DFT results

amorphous Ga-Zn-O with Ga:Zn = 5:1, Ga atom (bonded to 4 O; 3.85 Å from the defect) at interstitial H (charge -1; as H on metal; nearest metals Ga at 1.6 Å, Zn at 1.9 Å, Ga at 3.0 Å, Ga at 3.2 Å and Ga at 3.2 Å)
functional: DFT (r2SCAN)
remark: not checked against measurements; a learned potential made the glass; usually not the lowest form at this charge; without the cell's charged background, about 0.2 eV higher per unit of positive charge; with the core hole its sign may differ
Ga 1s binding energy shift in the initial-state approximation, relative to the Ga mean in the pristine film: 0.03 eV
initial-state Ga 1s core-level binding energy shift relative to the same atom in the defect-free structure: -0.04 eV

amorphous Ga-Zn-O with Ga:Zn = 2:1, Ga atom (bonded to 4 O; 3.76 Å from the defect) at an O vacancy holding one H (charge -1; as H on metal; the missing O was bonded to 2 Ga and 1 Zn; nearest metals Ga at 1.4 Å, Zn at 1.8 Å, Ga at 2.2 Å, Ga at 3.1 Å and Ga at 3.2 Å)
functional: DFT (r2SCAN)
remark: not checked against measurements; a learned potential made the glass; metals trap two of the electrons; without the cell's charged background, about 0.2 eV higher per unit of positive charge; with the core hole its sign may differ
Ga 1s binding energy shift in the initial-state approximation, relative to the Ga mean in the pristine film: 0.26 eV
initial-state Ga 1s core-level binding energy shift relative to the same atom in the defect-free structure: 0.04 eV